{"formula": "cubic molybdenum", "sg": "Im3̄m", "case": "Ru-S pair (Ru on Mo's site and S on Mo's site), separated by 2.44 Å, their lattice sites by 2.73 Å, 3 host atoms adjacent to both, 108-site supercell", "xc": "r2SCAN", "shortest S-Mo distance [Å]": 2.61, "displacement of S off the lattice site [Å]": 0.20}